Calculated properties

According to HSE06, antimonselite (Sb2Se3) has a calculated VBM–CBM gap of 1.41 eV. When Sb2Se3 (Pnma) is measured, the band gap is 1.2 eV (orthorhombic, 0 K, approximate).

At the r2SCANh level, ordered CsCd0.5Zn0.5AuTe2 (space group C222) shows a calculated VBM–CBM gap of 2.54 eV.

At the HSE06 level, Mg6Be24Se25S5 (space group Pm) shows a calculated VBM–CBM gap of 2.78 eV.

At the HSE06 level, CuAsS (space group Imm2) shows a calculated VBM–CBM gap of 0.54 eV.

At the HSE06 level, MgTe2 (space group Pnnm) shows a calculated VBM–CBM gap of 1.44 eV.

At the DD-r2SCANH with spin-orbit coupling level, InGeP (space group Pmn21) shows a calculated VBM–CBM gap of 1.03 eV.

At the HSE06 level, Th2CaO5 (space group P21/c) shows a calculated VBM–CBM gap of 5.62 eV.

According to HSE06, LiSiS (space group R-3m) has a calculated VBM–CBM gap of 1.69 eV.